Computed values

When the point defect Hf_Ti in orthorhombic ZrTi2N (space group Cmmm) (site fraction 1/18) is calculated with DFT-HSE06, the D(E) averaged from about 0.4 eV below to about 0.4 eV above EF is 0.363 states/eV per atom.

We ran HSE12 on hexagonal Cs2AgAuTe2(11-20) surface (space group P-6m2) (4.7 Å slab) and found that its calculated minimum direct band gap is 2.790 eV.

When the point defect Li_Mn (next to 4 Co and 4 Mn) in cubic Mn2CoAl (space group F-43m) (site fraction 1/16) is calculated with BEEF-vdW (remark: doubtful), the ΔE_sub is -0.15 eV.

We ran DFT-HSE06 on orthorhombic Cs2KRbAs6 (space group Fmm2) and found that its calculated electronic band gap is 0.89 eV.

We ran HSE12 on the (110) surface of InGa2Al2N5 (space group I4mm) (4.3 Å film) and found that its calculated electronic band gap is 2.01 eV.

When the point defect P_As in orthorhombic SrFe2NAs (space group Cmcm) (site fraction 1/6) is calculated with DFT-PBEsol (remark: doubtful), the D(E) averaged from about 0.4 eV below to about 0.4 eV above EF is 0.650 states/eV per atom, the total spin magnetic moment of the cell is 0.074 Bohr magnetons and the largest on-site spin moment is 1.412 Bohr magnetons.

When monoclinic W8Ge2GaSi13 (space group Cm) (dopant pair: middle) is calculated with mBEEF, the D(E) averaged from about 0.4 eV below to about 0.4 eV above EF is 0.195 states/eV per atom.

We ran BEEF-vdW on a neutral Si vacancy (site 3 of 6) in SnSi6 (space group C2/m) (42-atom cell, Sn-rich) (remark: doubtful: it includes the strain energy of another functional's geometry) and found that its defect formation energy is 1.79 eV.

We ran DFT-r2SCAN on the (010) surface of K3LaF6 (space group C2/m) (10.0 Å film) and found that its surface energy σ is 0.28 J m-2.

When the point defect Ag_Mg in wolframite-type MgWO4 (space group P2/c) (site fraction 1/4) is calculated with DFT-r2SCAN, the cell parameter a is 4.742 Å, the b is 5.786 Å, the unit cell dimension c is 4.948 Å, the average distance from the dopant site to its 6 nearest neighbors is 2.219 Å and the relative change in volume per atom is 3.514 %.

When hexagonal HfNb2WN4(11-20) surface (space group P-6m2) (7.4 Å slab) is calculated with HSEsol (remark: doubtful: it includes the strain energy of another functional's geometry), the surface energy σ is 2.48 J m-2.

We ran DFT-HSE06 on orthorhombic Ag3AuS2(010) surface (space group Ibam) (19.0 Å slab) and found that its ionization potential is 5.16 eV.

We ran DFT-r2SCAN on a neutral Ga-on-Al antisite in CaGa2Al (space group Pnma) (32-atom cell) and found that its D(E) averaged from about 0.4 eV below to about 0.4 eV above EF is 0.285 states/eV per atom.

When the point defect Ga_Pb (next to 4 S and 2 Se) in monoclinic PbSnSSe (space group P2/m) (site fraction 1/8) is calculated with DFT-HSE06 (remark: doubtful: the cells may differ in a second way, such as a distortion that only some of them made, so their differences needn't come from the stated change), the ΔE_sub is 0.70 eV.

We ran DFT-HSE06 on orthorhombic BaIrS2 (space group Cmcm) and found that its calculated electronic band gap is 0.00 eV.

We ran DFT-HSE06 on the point defect Ir_Fe in CuAl2-type FeSn2 (site fraction 1/8) (remark: not the ground state) and found that its D(E) averaged from about 0.4 eV below to about 0.4 eV above EF is 0.311 states/eV per atom, its spin polarization P close to the Fermi level is 4.86 %, its total spin magnetic moment of the cell is 17.36 Bohr magnetons and its largest on-site spin moment is 2.969 Bohr magnetons.

We ran HSE12s on a neutral Ta vacancy in TaFeAs (space group Pnma) (24-atom cell) and found that its D(E) averaged from about 0.4 eV below to about 0.4 eV above EF is 0.357 states/eV per atom.

We ran SG4 on Ta3Sn (space group Pm-3n) and found that its D(E) averaged from about 0.4 eV below to about 0.4 eV above EF is 1.010 states/eV per atom.

When the point defect In_Al⁰ (site 2 of 3) in monoclinic ScInAl6N8 (space group C2/m) (supercell size: 32 atoms) is calculated with DFT-r2SCAN, the average outward movement of the atoms coordinating the defect site is 0.109 Å and the maximum host-atom displacement is 0.112 Å.

When the point defect V_Sc⁰ in tetragonal SrSc2In3 (space group P4/mmm) (supercell size: 24 atoms) is calculated with DFT-PBEsol, the D(E) averaged from about 0.4 eV below to about 0.4 eV above EF is 0.703 states/eV per atom.

When the point defect Pt_Cu in monoclinic CoAu2CuSn4 (space group P2/m) (site fraction 1/4) is calculated with optB88-vdW (remark: doubtful: it includes the strain energy of another functional's geometry), the ΔE_sub is -1.00 eV.

We ran DFT-HSE06 on the point defect Te_S in a sheet of InGeS3 (with 16.7% tellurium) and found that its calculated largest spacing between adjacent energy levels near the Fermi level is 2.238 eV and its calculated energy gap between occupied and unoccupied states is 2.238 eV.

We ran DFT-r2SCAN on rhombohedral Tl2InWO3F3 (space group R3) (remark: doubtful) and found that its effective mass of electrons is 1.93 m_0.

When the point defect V_Ir⁰ in orthorhombic Sr2CaIr (space group Pnma) (supercell size: 32 atoms, reference: pure elements) is calculated with DFT (LDA) (remark: doubtful: it includes the strain energy of another functional's geometry), the defect formation energy is 0.76 eV.